First-principles data

When a Zn atom (bonded to 4 O; 3.61 Å from the defect) at an O vacancy holding one H (charge -1; as H on metal; the missing O was bonded to 1 Ga and 3 Zn; nearest metals Ga at 1.8 Å, Zn at 2.0 Å, Zn at 2.0 Å, Zn at 2.6 Å and In at 3.3 Å) in amorphous In-Ga-Zn-O (In:Ga:Zn = 1:3:6) is calculated with LAK on r²SCAN geometries (remark: such values missed their lab check; a learned potential made the glass; it may ionize in a larger cell; metals trap two of the electrons, and in HSE06 such forms are almost never as stable as charge +1), the QCC C_Q for Zn-67 is 22.8 MHz.
We ran HSE06 on r²SCAN geometries on a Zn atom (bonded to 4 O at 1.93 to 2.09 Å) in amorphous In-Ga-Zn-O (In:Ga:Zn = 3:1:1) (non-defective cell, melt-quench realization 8) (remark: such values missed their lab check; a learned potential made the glass) and found that its QCC C_Q for Zn-67 is 30.0 MHz.
When a Zn atom (bonded to 4 O; 2.73 Å from the defect) at interstitial H (charge -1; as H on metal; nearest metals Ga at 1.6 Å, In at 1.9 Å, Zn at 2.7 Å, Zn at 3.0 Å and Ga at 3.2 Å) in amorphous In-Ga-Zn-O (In:Ga:Zn = 2:1:3) is calculated with LAK on r²SCAN geometries (remark: such values missed their lab check; a learned potential made the glass; usually not the lowest form at this charge), the QCC C_Q for Zn-67 is -11.6 MHz.
We ran HSE06 on r²SCAN geometries on a Zn atom (bonded to 3 O; 3.85 Å from the defect) at interstitial H (charge -1; as H on metal; nearest metals Zn at 1.6 Å, In at 1.9 Å, Zn at 2.4 Å, Zn at 3.1 Å and Zn at 3.4 Å) in a-InZnO (In:Zn = 1:3) (remark: such values missed their lab check; a learned potential made the glass; usually not the lowest form at this charge) and found that its QCC C_Q for Zn-67 is 45.5 MHz.
When a Zn atom (neighbours O at 1.96, 1.99, 1.99 and 2.08 Å; nearest metal Zn at 2.94 Å; 2.26 Å from the defect) at an O vacancy (charge +2; the missing O was bonded to 2 In and 2 Zn; nearest metals In at 2.2 Å, Zn at 2.3 Å, Zn at 2.5 Å, In at 2.7 Å and Zn at 2.9 Å) in a-InZnO (In:Zn = 1:1) is calculated with HSE06 on r²SCAN geometries (remark: such values missed their lab check; a learned potential made the glass; includes a lasting rearrangement of the glass), the QCC C_Q for Zn-67 is 18.4 MHz and the electric field gradient asymmetry parameter is 0.56.
When a Zn atom (neighbours O at 1.97, 1.98, 2.09 and 2.39 Å; H at 1.70 Å; nearest metal In at 3.07 Å; 1.7 Å from the defect) at interstitial H (charge -1; as H on metal; nearest metals Zn at 1.7 Å, Zn at 1.8 Å, In at 3.0 Å, Ga at 3.0 Å and In at 3.2 Å) in amorphous In-Ga-Zn-O (In:Ga:Zn = 2:1:2) is calculated with HSE06 on r²SCAN geometries (remark: such values missed their lab check; a learned potential made the glass; usually not the lowest form at this charge), the QCC C_Q for Zn-67 is 26.3 MHz and the electric field gradient asymmetry parameter is 0.70.
We ran HSE06 on r²SCAN geometries on a Zn atom (bonded to 4 O at 1.92 to 2.04 Å) in amorphous In-Zn oxide (In:Zn = 1:2) (defect-free, quenched sample 5) (remark: such values missed their lab check; a learned potential made the glass) and found that its QCC C_Q for Zn-67 is 20.0 MHz.
We ran r²SCAN on a Zn atom (bonded to 5 O at 1.99 to 2.16 Å) in a-GaZnO (Ga:Zn = 1:1) (non-defective cell, melt-quench realization 7) (remark: such values missed their lab check; a learned potential made the glass) and found that its QCC C_Q for Zn-67 is -7.8 MHz and its electric field gradient asymmetry parameter is 0.67.